Compound; Case; Theory; Remark; C_Q(¹⁷O) [MHz]; Electric field gradient asymmetry parameter
low-density a-InGaZnO4 (ρ = 5.53 g/cm³); "O atom (bonded to 1 In, 1 Ga and 1 Zn; 2.44 Å from the defect) at interstitial H (charge -1; as a hydroxyl; nearest metals In at 2.5 Å, In at 2.7 Å, Zn at 2.7 Å, In at 2.7 Å and In at 2.9 Å)"; DFT (r2SCAN); "such values missed their lab check; a learned potential made the glass; metals trap two of the electrons, and in HSE06 such forms are almost never as stable as charge +1; includes a lasting rearrangement of the glass"; -5.22; 0.71